Formula & Case & Theory & Remark & Result \\
\hline
an SnS-type monolayer of GeSe & at +4% strain along the zigzag axis with the other axis held, relaxed from a polar start & DFT-PBEsol & not checked against measurements; another form is lower than the polar one & lattice constant along the armchair axis 4.071 Å; lattice constant along the zigzag axis 4.101 Å; thickness between its outer atomic planes 2.61 Å; polar displacement of the metals along the armchair axis 0.276 Å; in-plane 2D polarization 270 pC/m; effective charge of a metal atom over its polar displacement 5.1 e \\
single layer of SnS-type GeS & ε_armchair = +2%, zigzag axis fixed, relaxed from a polar configuration & DFT-r2SCAN & not checked against measurements & lattice constant along the armchair axis 4.784 Å; lattice constant along the zigzag axis 3.535 Å; thickness between its outer atomic planes 2.60 Å; polar displacement of the metals along the armchair axis 0.787 Å; in-plane 2D polarization 563 pC/m; effective charge of a metal atom over its polar displacement 3.8 e \\
SnS-type monolayer SnS & biaxial strain: -4%, starting geometry for relaxation: polar & DFT (LDA) & not checked against measurements; it has no polar well & lattice constant along the armchair axis 3.867 Å; lattice constant along the zigzag axis 3.841 Å; thickness between its outer atomic planes 3.19 Å; polar displacement of the metals along the armchair axis -0.001 Å; 2D stress along the armchair axis (positive if tensile) -1.53 N/m; 2D stress along the zigzag axis (positive if tensile) -1.73 N/m \\
single layer of SnS-type SnTe & ε_armchair = +2%, zigzag axis fixed, relaxed from a polar configuration & DFT-PBEsol & not checked against measurements & lattice constant along the armchair axis 4.563 Å; lattice constant along the zigzag axis 4.473 Å; thickness between its outer atomic planes 3.11 Å; polar displacement of the metals along the armchair axis 0.108 Å; in-plane 2D polarization 119 pC/m; effective charge of a metal atom over its polar displacement 7.0 e \\
an SnS-type monolayer of SnSe & at +2% biaxial strain, relaxed from a polar start & DFT-PBEsol & not checked against measurements & lattice constant along the armchair axis 4.321 Å; lattice constant along the zigzag axis 4.322 Å; thickness between its outer atomic planes 2.68 Å; polar displacement of the metals along the armchair axis 0.193 Å; in-plane 2D polarization 168 pC/m; effective charge of a metal atom over its polar displacement 5.1 e \\